Computed values

Crystal & Space group & Case & Theory & Remark & Result \\
\hline
(101) surface of α-cristobalite SiO2 with a single-silanol density of 4.9 nm⁻² & - & V atom (in Cl2H2O2V; bonded to 2 O and 2 Cl, and to O of the surface) of the adsorbed product of the step O-VOCl2* + H2O → O-VCl2(OH)2* (earlier: VOCl3 binds at O-H and loses Cl as HCl), θ = 0.61 nm⁻² & r²SCAN on r²SCAN+rVV10 geometries & the product may have lower forms; less sure, as electrons probably drifted into a level that the hole pulls down & Q_Bader of V (final state, incl. core-hole charge) 1.86 e; gain in QTAIM electron population of the adsorbate due to the core hole (exaggerates the charge transfer) 0.45 \\
cubic nickel disilicide (NiSi2) & Fm-3m, no. 225 & interstitial vanadium & DFT (r2SCAN) & - & Bader charge on V 0.78 e; V site moment, m(V) 0 Bohr magnetons; Ω_rel 7.8 Å^3; d_min(V-Si) 2.43 Å; d_min(V-Ni) 2.76 Å \\